First-principles data

Ta2Se (space group P4/nmm), N substituting for Se, 1 in 8 by r2SCAN meta-GGA (remark: doubtful: it includes the strain energy of another functional's geometry) => substitution energy -0.14 eV
BeHgGeSe4 (space group I-4), neutral Ge-on-Be antisite, 35-atom cell by HISS (remark: doubtful) => calculated widest gap near the Fermi level 1.159 eV
Sc2Al3Ge2 (scandium aluminum germanide) (space group No. 12), (100) surface plane, d_slab = 14.4 Å by r²SCAN+SOC => calculated band gap 0.00 eV
L12 Cu3Zn, (111) surface plane, d_slab = 8.4 Å by DFT-LDA (remark: doubtful: it includes the strain energy of another functional's geometry) => surface energy 1.64 J/m2